DFT results

Formula & Space group & Theory & Remark & Formation energy per atom [eV per atom] & measured \\
\hline
Sr2IrO4 (distrontium iridium tetroxide) & No. 10 & vdW-DF-cx & doubtful: it includes the strain energy of another functional's geometry & -2.08 & - \\
CaAs & P-62m & r²SCAN+D3(BJ) & doubtful: it includes the strain energy of another functional's geometry & -1.30 & - \\
MnPt3 & No. 123 & PET-OMat-S (machine-learned potential) & not the ground state & -0.25 & - \\
Mn3Co4Sn2 & P-3m1 & PET-OMat-S (machine-learned potential) & - & -0.05 & - \\
TlSe-type InGaTe2 & - & r²SCAN & - & -0.36 & - \\
BaPbAg2Te2F2 & No. 99 & PET-MAD-S 1.6 (machine-learned potential) & - & -1.67 & - \\
C8H6F4 & P-1 & r²SCAN+D3(BJ) & - & -0.56 & - \\
CrCo2 & No. 62 & TM & doubtful: it includes the strain energy of another functional's geometry & 0.06 & - \\
Mg2GeO4 (magnesium orthogermanate) & No. 139 & HSE06 & - & -2.04 & - \\
C18H22As2O4 & No. 2 & LDA & doubtful: it includes the strain energy of another functional's geometry & -0.23 & - \\
Li2WF6 & P-31c & PET-MAD-S 1.6 (machine-learned potential) & - & -2.76 & - \\
HgPb3S3Se & No. 160 & SevenNet-l3i5 (machine-learned potential) & - & -0.39 & - \\
WGe2 & P6222 & PET-OMAD-S (machine-learned potential) & - & 0.02 & - \\
Ag2LiSbTe4 & No. 121 & HSE06 & - & -0.29 & - \\
In2IBr & No. 12 & r²SCAN-L & doubtful: it includes the strain energy of another functional's geometry & -0.67 & - \\
HfTiZr2Ni2Si6 & No. 8 & r²SCAN & doubtful: it includes the strain energy of another functional's geometry & -0.44 & - \\
Ca4AuCu3 & No. 25 & GGA-PBEsol & - & -0.28 & - \\
Ta6NiPt & No. 200 & PET-OMat-S (machine-learned potential) & - & -0.25 & - \\
C7H7BrO4 & No. 2 & r²SCAN+D4 & doubtful: it includes the strain energy of another functional's geometry & -0.54 & - \\
Ca2Pd2Sn3Pb & No. 8 & PET-OMat-S (machine-learned potential) & - & -0.63 & - \\
ZnNi3S4 & No. 215 & GGA-PBEsol & - & -0.29 & - \\
TiBiO3 & Pm-3m & r²SCAN+rVV10 & - & -2.20 & - \\
Ir6SnGe & No. 132 & r²SCAN & - & 0.01 & - \\
VAu6Li & No. 123 & MACE-MPA-0 (machine-learned potential) & - & -0.12 & - \\
CsCaP & P4/nmm & LDA & - & -0.90 & - \\
Ca2HfZr3Ir4 & No. 21 & HSE06 & doubtful: it includes the strain energy of another functional's geometry & -0.82 & - \\
RbTl2TaSe4 & No. 121 & optB88-vdW & - & -0.91 & - \\
Mg2PbZnS4 & No. 156 & SCAN+rVV10 & - & -1.14 & - \\
Rb2GeBr4 & I4/mmm & GGA-PBEsol & - & -1.40 & - \\
NdCuCoP2 & No. 119 & PET-OMat-S (machine-learned potential) & - & -0.80 & - \\
MoSi2 (molybdenum disilicide) & No. 62 & r²SCAN & - & -0.46 & MoSi2 (I4/mmm): formation enthalpy = -31 kcal/mol (298 K) \\
Pt5AgSi & No. 123 & r²SCAN+SOC & - & -0.28 & - \\